According to HSE06 on r2SCAN geometries, a Ga atom (with a share of the trapped electrons; neighbours O at 1.86, 1.95 and 1.98 Å; nearest metal Ga at 2.45 Å; 1.48 Å from the defect) at an O vacancy (charge 0; the missing O was bonded to 1 In and 2 Ga; nearest metals Ga at 1.4 Å, Ga at 1.5 Å, In at 2.3 Å, In at 3.3 Å and In at 3.7 Å) in a-InGaZnO₄ obtained at a quenching rate of 270 K ps⁻¹ (remark: such values missed their lab check; a learned potential made the glass; includes a lasting rearrangement of the glass) has a ⁷¹Ga quadrupolar coupling constant C_Q of -35.5 MHz and an EFG asymmetry parameter η of 0.10.